With RPBE//rev-vdW-DF2, we obtain for the reaction Al(acac)* → Al* + acac* on Mo(111) (acac: acetylacetonate) (remark: DFT didn't follow the whole path) an E$_{TS}$ − E$_{IS}$, with the adsorbed reactant as initial state of 0.79 eV.
Calculations on the reaction Mo(N(CH3)2)* → Mo* + N(CH3)2* on Si-terminated tetragonal MoSi2(112) with r2SCAN+rVV10//rev-vdW-DF2 (remark: the same calculation in rev-vdW-DF2 missed its lab check; the saddle has no imaginary mode on a rigid slab; the barrier may be too low, as DFT didn't follow the whole path) yield an E$_{TS}$ − E$_{IS}$, with the adsorbed reactant as initial state of 1.13 eV.